formula; space group; case; theory; remark; result; expt.
CaLa2O2; I4/mmm; -; HSE12; -; density of states within about 0.2 eV of the Fermi energy 0.512 states/eV per atom; -
Ba2RuO2Se2; C2/m; As substituting for Se, 12.5% As; PBEsol+DMFT; -; "max. long-lived d moment (PM state) 1.747 μB; largest equal-time local magnetic moment of any d shell 2.150 μB"; -
Pb2CGe (11-20) surface; R3m; 6.1 Å thick film; r2SCAN meta-GGA; -; work function φ 3.25 eV; -
Ca2Cu; Pnma; -; DFT (PBEsol); -; formation enthalpy -0.08 eV per atom; -
Ba2Sc2Au2Te5Se; Pm; -; N12-SX; doubtful: it includes the strain energy of another functional's geometry; ΔE_mix vs. P21/m BaScAuTe3 and P21/m BaScAuSe3 4.264 meV per atom; -
Ti (10-11) surface; P6/mmm; 6.8 Å thick film; DFT (PBEsol); -; calculated E_gap 0.00 eV; bulk Ti (hexagonal): band gap = 0 eV (a metal, no gap)
Ni3Zn; Pm-3m; -; DFT (PBEsol); -; calculated E_gap 0.00 eV; -
SrCaInN; Cmcm; barium replacing calcium (Ba_Ca), 1 in every 8 substituted; DFT (PBEsol); -; density of states within about 0.4 eV of the Fermi energy 0.378 states/eV per atom; -
Cu2CdGeS3Te (010) surface; Cm; 11.9 Å thick film; DFT (PBEsol); -; electron affinity (EA) 4.54 eV; -
Ta3Nb5P8; P1; Ge substituting for P (site 1 of 5), 1 in 16; PET-OMAD-S (machine-learned potential); -; energy of substitution 1.60 eV; -
YCuAl; P31m; -; DFT-LDA; -; density of states within about 0.4 eV of the Fermi energy 0.602 states/eV per atom; -
Pt5Ag3; Cmmm; neutral Pt-on-Ag antisite (next to 4 Ag and 8 Pt), 32-atom cell; HSEsol; -; density of states within about 0.4 eV of the Fermi energy 0.607 states/eV per atom; -